First-principles data

Selenium on the sulfur site (Se_S) (site 2 of 2) in Cu2HgSnS3Te (#8) (1 in 12) was studied in r2SCAN, where its substitution energy equals 0.09 eV. Within HSE06, cadmium on the gallium site (Cd_Ga) in La3Ni4Ga2 (#12) (1 in 6) (remark: doubtful: it includes the strain energy of another functional's geometry) is found to have a substitution energy of 1.10 eV. Within SG4, magnesium on the indium site (Mg_In) (next to 2 As and 2 P) in ordered InP0.4As0.4Sb0.2 (#8) (1 in 15) (remark: doubtful: it includes the strain energy of another functional's geometry) is found to have a substitution energy of -0.15 eV. Hg substituting for Li in LiLuC2O6 (R-3) (1 in 4) was studied in PET-OMat-S (machine-learned potential), where its substitution energy equals 4.93 eV. Niobium on the cadmium site (Nb_Cd) in CdIn2O4 (#141) (1 in 4) was studied in PET-OMAD-S (machine-learned potential), where its substitution energy equals -0.37 eV. Nickel on the rhodium site (Ni_Rh) (next to 1 As, 2 Rh and 5 Sn) in Rh4Sn3As (#6) (1 in 16) was studied in PET-OMat-S (machine-learned potential), where its substitution energy equals 0.48 eV. Sulfur on the nitrogen site (S_N) in Nb5C4N (#166) (1 in 4) was studied in r2SCAN+D3(BJ) (remark: doubtful: it includes the strain energy of another functional's geometry), where its substitution energy equals 1.30 eV. Within PBEsol, gold on the lithium site (Au_Li) in LiPd2 (#227) (1 in 8) is found to have a substitution energy of 0.97 eV.